Crystal	Method	Remark	Computed electronic band gap of the insulating layer [eV]
a-Zr₀.₆Mg₀.₄O₁.₃₇N₀.₁₅/InGaAs₂ insulator-semiconductor interface	dielectric-dependent PBE0	a learned potential made the glass; this method failed its lab check	5.134
a-Hf₀.₅Si₀.₅O₁.₂₂N₀.₅₂/GaN insulator-semiconductor interface	dielectric-dependent PBE0	a learned potential made the glass	5.486
amorphous Nd0.9Si0.1O1.55 on GaN	dielectric-dependent PBE0	a learned potential made the glass; 4f levels left out	5.291
a-Mg₀.₆Hf₀.₄O₁.₄/1L-WS₂ insulator-semiconductor interface	dielectric-dependent PBE0	a learned potential made the glass; this method failed its lab check	6.211
a-Ba₀.₆Ti₀.₄O₁.₄/GaN insulator-semiconductor interface	dielectric-dependent PBE0	a learned potential made the glass	5.625
a-NdO₀.₉₁N₀.₃₉/3C-SiC insulator-semiconductor interface	dielectric-dependent PBE0	a learned potential made the glass; this method failed its lab check; 4f levels left out	2.816
a-Al₀.₈B₀.₂O₁.₅/AlGaAs₂ insulator-semiconductor interface	dielectric-dependent PBE0	a learned potential made the glass; this method failed its lab check	7.682
amorphous Ga2O3 on 4H-SiC	dielectric-dependent PBE0	a learned potential made the glass	4.686
a-ErYO₃/4H-SiC insulator-semiconductor interface	dielectric-dependent PBE0	a learned potential made the glass; 4f levels left out	5.421
a-CaHfO₃/4H-SiC insulator-semiconductor interface	dielectric-dependent PBE0	a learned potential made the glass	5.945
amorphous Al0.9Hf0.1O1.13N0.28 on GaN	dielectric-dependent PBE0	a learned potential made the glass	5.709
amorphous Er0.7Hf0.3O1.65 on 3C-SiC	dielectric-dependent PBE0	a learned potential made the glass; this method failed its lab check; 4f levels left out	6.021
a-Be₀.₈Al₀.₂O₁.₁/GaN insulator-semiconductor interface	dielectric-dependent PBE0	a learned potential made the glass	8.000
amorphous Ca0.6Al0.4O1.2 on GaN	dielectric-dependent PBE0	a learned potential made the glass	5.992
a-Nb₀.₇Si₀.₃O₁.₄₃N₀.₆₁/InP insulator-semiconductor interface	dielectric-dependent PBE0	a learned potential made the glass; this method failed its lab check	4.128
amorphous GeSiO4 on Si	dielectric-dependent PBE0	a learned potential made the glass; this method failed its lab check	8.215